Computed values

crystal & system & method & remark & result \\
\hline
mono-F-terminated Si(111), one F per top-layer Si & etch step (*Si)3SiF + CF3(g) → (*Si)2SiF(CF3) + *Si• (CF3• breaking the Si-Si back bond), 1.15 nm² cell & r2SCAN+rVV10 & its electronic state is in doubt & change in zero-point energy from the separated reactants to the product 0.03 eV \\
H/Si0.5Ge0.5(100)-(2×1) at a coverage of one H on each dimer atom & etch step (*Si)Si(OH)3 + H2O(g) → *SiH + Si(OH)4(g) (H2O breaking the last Si-Si back bond; once the site has reacted with 2 H2O), at the Si that starts bonded to O at 1.63, O at 1.64, O at 1.65 and Si at 2.36 Å, whose 2.36 Å bond breaks, 1.22 nm² cell & r2SCAN+rVV10 & may include the relief of strain in an etched pit; one random arrangement of the alloy & ZPE contribution to the overall reaction energy (reactants and products both separated) -0.01 eV \\
clean Ge(100)-p(2×2) surface with buckled dimers & etch step F2(g) → 2 F (each on 1 Ge) (F2 breaking its F-F bond), 1.28 nm² cell & r2SCAN+rVV10 & - & zero-point vibrational energy (ZPVE) contribution to the reaction energy from isolated reactants to product 0.04 eV \\
adsorbate-free c(4×4)β GaAs(001) & reaction H2(g) → H* + H* (dissociative adsorption) at the two atoms of one dimer (bare As and bare As), the dimer is the middle one of its block, 1.28 nm² cell & r2SCAN+rVV10 & other bonds change too & zero-point correction to ΔE_rxn, from the separated reactants to the product 0.12 eV \\
clean (10-10)-oriented β-Si3N4 surface & etch step *NH + HBr(g) → Br (on 1 Si) + *NH-H (HBr splitting its H-Br bond; once the site has reacted with 1 HBr), 1.32 nm² cell & r2SCAN+rVV10 & other bonds change too & zero-point vibrational energy (ZPVE) contribution to the reaction energy from isolated reactants to product 0.16 eV \\
clean aluminum (111) surface & reaction MoCl4* → MoCl3* + Cl* (further dissociation; following MoCl5 → MoCl4* + Cl*; the grafted Mo is bonded to four Al of the surface), 1.10 nm² cell & r2SCAN+rVV10 & other bonds change too & ΔZPE of reaction 0.01 eV \\
hydroxylated monoclinic HfO2(-111) with 2.3 terminal OH, 2.3 bridging OH and 2.3 H2O per nm² & etch step *Hf + *OH + HF(g) + HF(g) → *Hf-F + HF(g) + H2O(g) (HF turning OH into H2O, with a second HF as the proton's relay), 1.31 nm² cell & r2SCAN+rVV10 & - & zero-point contribution to the reaction energy with reactants and products both at infinite separation -0.01 eV \\
amorphous-phase In2O3 & reaction In-O + HF → In-F + H-O of one molecule with one In-O bond, at one 2.3 Å bond picked as typical, with the attacked In bonded to 7 O, and the leaving O to 4 In at angles of 99°, 107° and 121° to the bond & r2SCAN+rVV10 & a learned potential made the glass; other bonds change too; the molecule falls apart with no barrier & reaction-energy zero-point correction ΔZPE (free gas and pristine glass as reference) 0.10 eV \\
amorphous-phase Al2O3 & reaction Al-O + H2O → Al-OH + H-O of one molecule with one Al-O bond, at one 1.78 Å bond picked as typical, with the attacked Al bonded to 5 O, and the leaving O to 3 Al at angles of 129° and 136° to the bond & r2SCAN+rVV10 & a learned potential made the glass; other bonds change too; the attacked bond doesn't fully break & reaction-energy zero-point correction ΔZPE (free gas and pristine glass as reference) 0.15 eV \\
Pt(111) + 0.9 Cl nm⁻² (terrace) & etch step *PtCl + *Cl → PtCl2(g) (the Pt is an adatom, and takes Cl from the terrace), 1.07 nm² cell & r2SCAN+rVV10 & its electronic state is in doubt; the open-shell product is less sure & ZPE correction to ΔEr to the separated products -0.02 eV \\
amorphous-phase LaAlO3 & reaction La-O + HF → La-F + H-O of one molecule with one La-O bond, at one 2.22 Å bond picked for a low product, with the attacked La bonded to 6 O, and the leaving O to 3 La at angles of 118° and 127° to the bond & r2SCAN+rVV10 & a learned potential made the glass; other bonds change too; the molecule falls apart with no barrier; the attacked bond doesn't fully break & reaction-energy zero-point correction ΔZPE (free gas and pristine glass as reference) 0.11 eV \\
otherwise hydrogen-passivated Ge(001)(2×1) with one antimony atom incorporated as the first atom's intradimer neighbour & reaction Cl* + H* → HCl(g) (recombinative desorption) at neighbouring atoms of two dimers in one row (Ge-Cl and Ge-H), no H on Sb, 2.56 nm² cell & r2SCAN+rVV10 & - & ZPE correction to the reaction energy, with separated products as the final state -0.06 eV \\
Re(0001) + 1.0 Cl nm⁻² (terrace) & etch step *ReCl3 + *Cl → ReCl4(g) (the Re is an adatom, and takes Cl from the terrace), 1.05 nm² cell & r2SCAN+rVV10 & the open-shell product is less sure & ZPE correction to ΔEr to the separated products -0.03 eV \\
monolayer MoS2, with one top S in 16 missing & etch step F2(g) → F (on 1 S) + F (on 3 Mo) (F2 breaking its F-F bond), 1.40 nm² cell & r2SCAN+rVV10 & - & zero-point vibrational energy (ZPVE) contribution to the reaction energy from isolated reactants to product 0.03 eV \\
α-cristobalite SiO2(101) with 4.9 single silanols per nm² & reaction O-SiH(NMe2)2* + O → O-Si(NMe2)2* + OH (hydrogen abstraction by a radical; following O-H* + SiH(NMe2)3 → O-SiH(NMe2)2* + HNMe2; the grafted Si is bonded to one O of the surface), 1.63 nm² cell & r2SCAN+rVV10 & other bonds change too & ΔE_ZPE of the overall reaction, from separated reactants to separated products 0.01 eV \\
bare silver (111) facet & etch step XeF2(g) → F (on 3 Ag) + XeF (on 2 Ag) (XeF2 breaking its Xe-F bond), 1.15 nm² cell & r2SCAN+rVV10 & - & change in zero-point energy from the separated reactants to the product -0.02 eV \\